| crystal | system | functional | remark | net s spin on the atom (in its PAW sphere) [electrons] | net p spin on the atom (in its PAW sphere) [electrons] |
|---|---|---|---|---|---|
| InGaZnO4 (amorphous, low density, 4.75 g/cm³) | O atom (neighbours Ga at 1.86 Å (which has 4 O), Zn at 1.95 Å (4 O), In at 2.09 Å (3 O); 3.37 Å from the defect) at an O vacancy holding one H (charge 0; as H on metal; the missing O was bonded to 2 In and 1 Ga; nearest metals Ga at 1.6 Å, In at 2.3 Å, In at 3.2 Å, Ga at 3.3 Å and In at 3.6 Å) | HSE06 on r2SCAN geometries | a learned potential made the glass; this form is never the stable one in HSE06 | 0.013 | 0.062 |